Computed values

trigonal AlIr₂O₆ [P321, no. 150] was studied in r²SCAN, where its bulk modulus B equals 262 GPa.
The (310) surface of Ti4VN4 [I4/m] was studied in r²SCAN, where its work function Φ equals 2.95 eV.
hexagonal LiZnGe [P6̄m2, no. 187] was studied in r2SCAN+rVV10, where its net spin moment equals 0.00 μB per atom.
A (011) slab of orthorhombic NdNiRu [Imma, no. 74] was studied in RPBE, where its E_ads(H) from RPBE equals -0.77 eV.
Within the study of adsorption in the RPA (on RPBE's orbitals and r2SCAN+rVV10's structures), a (0001) slab of hexagonal AgCuAl₂O₄ [P6̄m2, no. 187] (sites: 1) is found to have a ΔE_ads of OH at the RPA level of 0.13 eV, a ΔE_ads of OOH at the RPA level of 3.18 eV and a RPA adsorption energy difference (OH minus OOH) of -3.05 eV.
Within evGW0, trigonal tungsten hexaazide [P3̄, no. 147] is found to have a calculated electronic band gap of 3.85 eV.
Within PBEsol, Sc2Rh6P [Fm-3m] is found to have a formation enthalpy of -0.81 eV atom⁻¹.
Within the study of doping limits (r2SCAN, against HSE06's band edges), zinc-blende GaN [F-43m] is found to have a depth of the n-type pinning level below the bottom of the conduction band of -1.52 eV and a p-type doping limit relative to the valence band maximum of 0.10 eV.
A (100) slab of tetragonal Mg₄Zn₁₁BeS₁₆ [I4̄2m, no. 121] was studied in r²SCAN, where its specific surface energy equals 0.93 J/m^2.
Measurements on Os2Ge3 (orthorhombic, Ru2Si3 type, Pbcn) find a density of 12.82 g/cm³. Os2Ge3 [P-4c2] was studied in r2SCAN+rVV10, where its density equals 12.93 g cm⁻³, its formation energy with respect to competing phases equals 12 meV atom⁻¹ and its cohesive energy (E_coh) equals 5.93 eV atom⁻¹.
Within r2SCAN+rVV10, a (101) slab of tetragonal FeIr₄ [I4/m, no. 87] is found to have a specific surface energy of 3.32 J/m^2.
Ba2SrIn2O6 [I4/mmm] was studied in evGW0, where its calculated electronic band gap equals 2.77 eV.
Within HSE06, Ca3Si2O7 [P21/c] is found to have a calculated electronic band gap of 6.17 eV.
Within r²SCAN, the (001) surface of RbP3O8 [Pc] (remark: may be polar) is found to have a specific surface energy of 0.56 J/m^2.
ScNi5 [P6/mmm] was studied in r²SCAN, where its net spin moment equals 0.32 μB per atom.
monoclinic CuAl₈W₇O₃₂ [C2, no. 5] was studied in r2SCAN+U (remark: the magnetic order is undecided), where its maximum local moment m_max equals 0.68 Bohr magnetons, its saturation magnetisation μ_0M_s equals 0.02 T and its FM stabilisation energy against the most favourable competing order equals -1 meV per magnetic atom.
Within r2SCAN, against HSE06's band edges, substitutional Mo on the Ge site in monoclinic Ba₅Ge₂N₆ [C2/c, no. 15] is found to have a trap depth of the deepest defect level, relative to the nearest band edge of 0.37 eV.
Interstitial H in In4As3P [Pmm2] was studied in r2SCAN+rVV10 (remark: may include the filling of a band), where its binding energy (BE) of one additional H atom equals -1.62 eV.
Within r²SCAN, Cu3In2GaSe6 [C2] is found to have a bulk modulus B of 64 GPa.
tetragonal Sc₃MgAg₄ [P4/mmm, no. 123] (face: (0 0 1)) was studied in r²SCAN, where its γ_(001) for the most stable termination equals 0.77 J/m^2 and its Φ_(001) (most stable termination) equals 3.44 eV.
trigonal PdAuSn₂ [P3̄m1, no. 164] was studied in r²SCAN, where its net spin moment equals 0.00 μB per atom.
A neutral O vacancy in trigonal Sc₂MoO₆ [P321, no. 150] (μ_O at the O-rich limit) was studied in r²SCAN, where its formation energy equals 4.36 eV.
A (101̄0) slab of hexagonal Gd₂Ni₃Si [P6₃/mmc, no. 194] was studied in r²SCAN, where its r2SCAN-calculated hydrogen adsorption energy ΔE_H equals -1.11 eV, its r²SCAN adsorption energy of CH₃ equals -0.25 eV and its difference in adsorption energy (H minus CH₃) at the r2SCAN level equals -0.87 eV.
Rb3As2Cl9 [Pnma] was studied in r2SCAN+rVV10, where its formation enthalpy equals -1.55 eV atom⁻¹.
A (101) slab of orthorhombic YAgSe₂ [P2₁2₁2₁, no. 19] was studied in r²SCAN (remark: perhaps lowered by a distortion), where its specific surface energy equals 0.54 J/m^2.
Within PBEsol, orthorhombic Y₃C₂ [Fddd, no. 70] is found to have a V/N of 19.7 A^3/atom.
hexagonal Hf₆FeGa₂ [P6̄2m, no. 189] was studied in r²SCAN, where its formation enthalpy equals -0.32 eV atom⁻¹.
Within r2SCAN+U+rVV10, tetragonal strontium nickel molybdate is found to have a shear modulus of 64 GPa and an E of 169 GPa.
A (001) slab of cubic NbMo [Pm3̄m, no. 221] (sites: 2) was studied in RPA, on RPBE's structures, where its ΔE_ads of CO at the RPA level equals -2.10 eV.
monoclinic Ba₃Si₂As₄ [C2/c, no. 15] was studied in r2SCAN+rVV10, where its bulk modulus B equals 43 GPa.
cubic Mo₃Zn₂N [P4₁32, no. 213] was studied in r²SCAN, where its formation enthalpy equals -0.21 eV atom⁻¹.
Within r²SCAN, triclinic RbMnO₂ [P1̄, no. 2] is found to have a V/N of 17.1 A^3/atom.